PtCd2Ag2 [Cm] / HSE / formation energy -0.2 eV per atom
Si$_{6}$C$_{5}$Sn [P3m1] / GFN1-xTB (tight binding) / volume 14 Å³ per atom
Sn$_{3}$Zn$_{3}$TaZr$_{2}$Mg$_{3}$ [P$\bar{1}$], 44% unlike-species pairs, P$\bar{1}$ ordering / PET-OMAD-S (machine-learned potential) / energy relative to the P-1 order with 67% unlike pairs -6.189 meV/atom
Mn$_{8}$N [Fm$\bar{3}$m] / r²SCAN (remark: doubtful) / lowest optical phonon at the zone centre (negative if imaginary) 89.30 cm⁻¹
SnIrZrLi [P$\bar{4}$3m] / r²SCAN / volume 17 Å³ per atom
PtCoFe$_{2}$La$_{2}$B$_{4}$ [C222], -0.75% uniaxial deformation along [001] / r²SCAN / longest distance from B to its first shell of neighbours 2.112 Å / mean transverse strain 0.183 %
La3Cu2Ge4 [C2/m], +1.2% uniaxial strain along [100] / GGA-PBEsol / volume 22 Å³ per atom
Al$_{2}$Ir$_{3}$Mn [P$\bar{3}$m1], parallel spin configuration / r²SCAN / largest spin moment on one atom 3.804 μB
In$_{2}$CaO$_{4}$ [I4/mmm] / TASK / electron effective mass 0.28 electron masses
GaCa$_{2}$AgS$_{4}$ [Pmn2$_{1}$] / PET-MAD-S 1.6 (machine-learned potential) / bulk modulus 31 GPa
MnPb$_{4}$Se$_{2}$Te$_{3}$ [I4mm] / PET-OMat-S (machine-learned potential) (remark: not the ground state) / volume 32 Å³ per atom
Cd4MnPd5 [P4/mmm], spins alternating (110) planes / HSE / calculated band gap 0.0 eV
CaLi$_{2}$Ge [Fm$\bar{3}$m] / SCAN (remark: doubtful: the gap is so narrow that the bands may be crossed or inverted) / calculated smallest direct gap 0.174 eV
La2Cr2CSi2 [I4/mmm] / vdW-DF3-opt2 / volume 18 Å³ per atom
Mg2Hg3SeTe4 [Immm] / r²SCAN / volume 27 Å³ per atom
Xe [Im$\bar{3}$m] / r2SCAN+D3(BJ) / onset of strong absorption (10 per μm) 7.652 eV / reflectance at 589 nm 4.537 % / refractive index at 589 nm 1.541 / extinction coefficient at 589 nm 0.000 / refractive index at 193 nm 1.787 / extinction coefficient at 193 nm 0.000; vs observed: Xe (solid, Fm-3m): refractive index 1.49 (40 K)